Simulation summary

Calculations on NbHfGaO₆ (I4̄) with DFT-HSE06 yield an atomic volume of 11 Å³/atom.
Calculations on Y2ZnGaSiAsO2 (R3m) with DFT-HSE06 yield an electron Fermi-surface complexity factor calculated with the HSE06 hybrid functional of 14.3, a HSE06 conduction-band effective mass in the light-mass direction of 0.25 m_e, a m_e* (HSE06, heaviest direction) of 19.75 m_e, a smallest HSE06-calculated vertical energy difference between the electron band and the next band near the CB edge of 0.63 eV, an assured electron complexity factor (HSE06) of 14.3 and an assured m*_DOS,e (HSE06) of 2.21 m_e.
Calculations on a RhCoHf₂Sb₂(110) slab (I4̄2d) (treated as non-magnetic) with DFT-r2SCAN yield a surface energy of 1.8 J/m².
Calculations on a CrB₂(202̄1) slab (P6₃/mmc) (treated as non-magnetic) with DFT-r2SCAN yield a work function Φ of 4.4 eV. In experiments on CrB2 (P6/mmm), the work function is 3.18 eV (extrapolated to 0 K from linear high-temperature dependence).